At the r2SCAN+rVV10 level, AlBiO3 (space group Pcca, no. 54) shows a magnetic moment of 0.00 μ_B/atom.
At the G0W0 with spin-orbit coupling level, tetragonal SrHfO3 (space group I4/mcm) shows a calculated bandgap of 6.33 eV. When SrHfO3 (cubic perovskite, Pm-3m) is measured, the band gap is 6.1 eV.
According to DFT (r2SCAN), Cu2Ge3O8 (space group C2/m, no. 12) has a bulk modulus K of 164 GPa.
At the hybrid DFT (HSE06) level, Ga3O9ScY2 (space group P63cm, no. 185) shows a calculated minimum direct band gap of 4.84 eV, a calculated band-gap energy (incl. SOC) of 4.78 eV, a crystal density of 5.42 g/cm^3 and an energy relative to competing phases of 49 meV per atom.
At the DFT-PBEsol level, N2Ti5 (space group C2/c, no. 15) shows a magnetic moment of 0.00 μ_B/atom.
At the r2SCAN+U, scaled to measurement level, Mg(IO3)2 (space group P21) shows a Mn²⁺ emission energy (r2SCAN+U) of 1.85 eV.
According to DFT (r2SCAN), bismuth tungstate (space group C2/m, no. 12) has a crystal density of 9.31 g/cm^3, an energy relative to competing phases of 22 meV per atom and a cohesive energy E_c of 5.11 eV per atom. Experiment gives Bi2WO6 (Pca21) a density of 9.5 g/cm³.
At the DFT (r2SCAN) level, VMn2Al5 (space group I4/mmm) shows a crystal density of 4.37 g/cm^3, an energy relative to competing phases of 31 meV per atom, a cohesive energy E_c of 3.94 eV per atom and a density of states at the Fermi energy of 0.39 per eV per atom.